DFT results

Q: What does r²SCAN+SOC give for Cd6S4TeSe [Cm]?
A: The formation energy is -0.76 eV per atom.

Q: What does DFT-HSE06 give for ZrHfGe2O8 [Cm]?
A: The volume is 12.2 Å³ per atom.

Task: estimate the PBEsol+D3(BJ) result for Al4GaBN6 [Cm] (remark: doubtful: it includes the strain energy of another functional's geometry).
Answer: formation energy -1.27 eV per atom

Q: What does DFT-PBEsol give for SrBi2Sc2O7 [R32]?
A: The lowest optical phonon at the zone centre (negative if imaginary) is -45.50 cm⁻¹, the mean electronic relative permittivity is 3.876, the long-wavelength refractive index (mean over directions) is 1.969 and the birefringence (extraordinary less ordinary index) is -0.145.

Task: estimate the revPBE0 result for Y3Sc2AlN6 [P3m1].
Answer: calculated band gap 1.69 eV

Task: estimate the M08-HX result for SrHgAsH [P3m1].
Answer: calculated smallest direct gap 3.195 eV

Q: What does DFT-r2SCAN give for the molybdenum silicide MoSi [P213] (lattice parameters set to VSi values)?
A: The mean distance to the nearest neighbour is 2.372 Å and the mean distance from the Mo site to its 13 nearest neighbours is 2.696 Å.

Task: estimate the DFT (LDA) result for PtCu2 [Fm-3m] (on the lattice of PtAl2).
Answer: density of states within about 0.2 eV of the Fermi level 0.455 states/eV per atom and mean Fermi velocity 3.383 10⁵ m/s

Task: estimate the PET-OMat-S (machine-learned potential) result for LaYV2O8 [I-4m2].
Answer: bulk modulus 112 GPa

Task: estimate the PET-OMat-S (machine-learned potential) result for barium titanium sulfide (BaTiS3) [Cmmm].
Answer: lowest optical phonon at the zone centre (negative if imaginary) -149.8 cm⁻¹

Task: estimate the DFT-r2SCAN result for intermetallic NbMo2 [Fd-3m].
Answer: density of states within about 0.2 eV of the Fermi level 1.132 states/eV per atom, Drude plasma energy (mean over directions) 3.786 eV and resistivity times mean free path, ρλ (mean over directions) 9.811 10⁻¹⁶ Ω m²

Task: estimate the r²SCAN+D3(BJ) result for SbBiTeSe2 [Cm].
Answer: volume 30.3 Å³ per atom